Calculated properties

Q: What does DD-PBE0 on HSE06 geometries give for the Ca-Li pair (Ca_Al–Li_Al) in wurtzite AlN (charge 0, spin 1/2, about C1 symmetry, nucleus: Al with 4 N at 1.84 to 1.99 Å, 1.99 Å from the atom with the most spin)?
A: The ²⁷Al quadrupolar coupling constant is 9.83 MHz and the spin-up minus spin-down electron count in the atom's Voronoi cell is 0.006 electrons.

Task: estimate the PBEsol on HSE06 geometries result for N on O's site next to a vacancy of Al in θ-Al2O3 [C2/m] (charge +3, spin 1/2, on the Al site with 4 O at a mean 1.77 Å and the O site with 3 Al at a mean 1.83 Å, about Cs symmetry, nucleus: Al with 4 O at 1.74 to 1.89 Å, 2.86 Å from the atom with the most spin, mean of 2 alike).
Answer: ²⁷Al quadrupolar coupling constant 16.0 MHz and spin-up minus spin-down electron count in the atom's Voronoi cell 0.002 electrons